Calculations on Al2WAs4 (No. 1) with r2SCAN+rVV10 yield a crystallographic density Dx of 6.14 g/cm^3, a formation energy with respect to competing phases of 105 meV per atom, a cohesive energy (E_coh) of 4.30 eV per atom and a D(EF) of 0.11 per eV per atom.

With r2SCAN, we obtain for PdIrMn2 (No. 123) a crystallographic density Dx of 11.97 g/cm^3, a formation energy with respect to competing phases of 177 meV per atom, a cohesive energy (E_coh) of 4.75 eV per atom and a D(EF) of 0.48 per eV per atom.

With r2SCAN, we obtain for Al6CoFe3 (No. 123) a crystallographic density Dx of 5.19 g/cm^3, a cohesive energy (E_coh) of 4.31 eV per atom and a D(EF) of 0.229 per eV per atom.

Calculations on IrAu2Pt2O5 (No. 10) with r2SCAN yield a crystallographic density Dx of 13.89 g/cm^3, a formation energy with respect to competing phases of 103 meV per atom, a cohesive energy (E_coh) of 4.43 eV per atom and a D(EF) of 0.33 per eV per atom.

Calculations on MnSr3O5 (No. 123) with r2SCAN+U yield a crystallographic density Dx of 5.30 g/cm^3 and a formation energy with respect to competing phases of 5 meV per atom.

With r2SCAN, we obtain for Cs9C2N2Cl7 (No. 157) a crystallographic density Dx of 3.78 g/cm^3, a formation energy with respect to competing phases of 36 meV per atom and a cohesive energy (E_coh) of 3.68 eV per atom.

Calculations on MgSiAs2 (No. 156) with r2SCAN+rVV10 yield a crystallographic density Dx of 3.77 g/cm^3, a formation energy with respect to competing phases of 256 meV per atom, a cohesive energy (E_coh) of 3.34 eV per atom and a D(EF) of 0.28 per eV per atom.

Calculations on ordered W0.875Mo0.125 (No. 229) with r2SCAN yield a crystallographic density Dx of 18.06 g/cm^3, a formation energy with respect to competing phases of 8 meV per atom, a cohesive energy (E_coh) of 7.67 eV per atom and a D(EF) of 0.38 per eV per atom.

With r2SCAN, we obtain for VCr2MnTe6 (No. 148) a crystallographic density Dx of 6.21 g/cm^3, a formation energy with respect to competing phases of 31 meV per atom, a cohesive energy (E_coh) of 3.34 eV per atom and a D(EF) of 0.46 per eV per atom.

Calculations on Bi3S5 (No. 2) with r2SCAN+rVV10 yield a crystallographic density Dx of 6.52 g/cm^3, a formation energy with respect to competing phases of 14 meV per atom and a cohesive energy (E_coh) of 3.29 eV per atom.

Calculations on ordered TiGe0.25Si1.75 (No. 24) with r2SCAN yield a crystallographic density Dx of 4.49 g/cm^3, a formation energy with respect to competing phases of 45 meV per atom, a cohesive energy (E_coh) of 5.11 eV per atom and a D(EF) of 0.36 per eV per atom.

Calculations on Mg5CBi2 (P-3m1) with r2SCAN+rVV10 yield a crystallographic density Dx of 4.60 g/cm^3, a formation energy with respect to competing phases of 83 meV per atom, a cohesive energy (E_coh) of 2.85 eV per atom and a D(EF) of 0.18 per eV per atom.

With r2SCAN, we obtain for ScMg3N3 (No. 1) a crystallographic density Dx of 3.17 g/cm^3, a formation energy with respect to competing phases of 80 meV per atom and a cohesive energy (E_coh) of 4.56 eV per atom.

Calculations on NbAsO3 (No. 15) with r2SCAN+rVV10 yield a crystallographic density Dx of 5.27 g/cm^3, a formation energy with respect to competing phases of 74 meV per atom and a cohesive energy (E_coh) of 5.87 eV per atom.

Calculations on SnHgAgSr2Sb (No. 156) with r2SCAN+rVV10 yield a crystallographic density Dx of 6.93 g/cm^3, a formation energy with respect to competing phases of 11 meV per atom, a cohesive energy (E_coh) of 3.10 eV per atom and a D(EF) of 0.04 per eV per atom.

Calculations on Ir4Fe2V3Mg2Li (No. 164) with r2SCAN yield a crystallographic density Dx of 11.23 g/cm^3, a formation energy with respect to competing phases of 136 meV per atom, a cohesive energy (E_coh) of 5.03 eV per atom and a D(EF) of 0.471 per eV per atom.

With r2SCAN+rVV10, we obtain for TaRuO5 (No. 14) a crystallographic density Dx of 7.71 g/cm^3, a formation energy with respect to competing phases of 16 meV per atom and a cohesive energy (E_coh) of 6.27 eV per atom.

With r2SCAN, we obtain for Sr3LaScN4 (P21/c) a crystallographic density Dx of 4.71 g/cm^3, a formation energy with respect to competing phases of 163 meV per atom and a cohesive energy (E_coh) of 4.65 eV per atom.

Calculations on Sc2CuO4 (No. 19) with r2SCAN yield a crystallographic density Dx of 4.51 g/cm^3, a formation energy with respect to competing phases of 116 meV per atom and a cohesive energy (E_coh) of 6.19 eV per atom.

Calculations on InCuGe2P4 (No. 164) with r2SCAN+rVV10 yield a crystallographic density Dx of 4.31 g/cm^3, a formation energy with respect to competing phases of 310 meV per atom, a cohesive energy (E_coh) of 3.52 eV per atom and a D(EF) of 0.48 per eV per atom.

With r2SCAN, we obtain for Ga5NiCo4 (No. 83) a crystallographic density Dx of 9.06 g/cm^3, a formation energy with respect to competing phases of 12 meV per atom, a cohesive energy (E_coh) of 4.00 eV per atom and a D(EF) of 0.28 per eV per atom.

With r2SCAN, we obtain for MnVK2H6 (No. 225) a crystallographic density Dx of 2.62 g/cm^3, a formation energy with respect to competing phases of 42 meV per atom and a cohesive energy (E_coh) of 2.59 eV per atom.

Calculations on Ca3Fe2(SeO3)6 (R-3c) with r2SCAN+U yield a crystallographic density Dx of 4.00 g/cm^3 and a formation energy with respect to competing phases of -16 meV per atom.

Calculations on Au2Mn2O5 (No. 13) with r2SCAN+U yield a crystallographic density Dx of 8.62 g/cm^3, a formation energy with respect to competing phases of 39 meV per atom and a D(EF) of 0.13 per eV per atom.

With r2SCAN+rVV10, we obtain for IrHfPtO6 (No. 31) a crystallographic density Dx of 10.92 g/cm^3, a formation energy with respect to competing phases of 30 meV per atom, a cohesive energy (E_coh) of 5.98 eV per atom and a D(EF) of 0.16 per eV per atom.

With r2SCAN+U, we obtain for V2TiO4 (No. 40) a crystallographic density Dx of 4.64 g/cm^3 and a formation energy with respect to competing phases of 68 meV per atom.

With r2SCAN, we obtain for Zn3Li2P2H2 (No. 156) a crystallographic density Dx of 2.92 g/cm^3, a formation energy with respect to competing phases of 35 meV per atom, a cohesive energy (E_coh) of 2.51 eV per atom and a D(EF) of 0.06 per eV per atom.

Calculations on BrF5 (No. 62) with r2SCAN+rVV10 yield a crystallographic density Dx of 3.42 g/cm^3, a formation energy with respect to competing phases of -113 meV per atom and a cohesive energy (E_coh) of 2.02 eV per atom. In experiments on BrF5 (solid), the density is 3.09 g/cm³.

Calculations on Fe6Ca2SrAs6 (No. 12) with r2SCAN yield a crystallographic density Dx of 5.53 g/cm^3, a formation energy with respect to competing phases of 8 meV per atom, a cohesive energy (E_coh) of 4.01 eV per atom and a D(EF) of 0.10 per eV per atom.

With r2SCAN+rVV10, we obtain for Bi2Ta2O (No. 139) a crystallographic density Dx of 12.17 g/cm^3, a formation energy with respect to competing phases of 174 meV per atom, a cohesive energy (E_coh) of 5.65 eV per atom and a D(EF) of 0.51 per eV per atom.

Calculations on Sn4YCsS10 (No. 2) with r2SCAN+rVV10 yield a crystallographic density Dx of 3.87 g/cm^3, a formation energy with respect to competing phases of 18 meV per atom and a cohesive energy (E_coh) of 4.03 eV per atom.

With r2SCAN, we obtain for Al3Si (No. 11) (no spin) a crystallographic density Dx of 2.54 g/cm^3, a cohesive energy (E_coh) of 3.78 eV per atom and a D(EF) of 0.282 per eV per atom.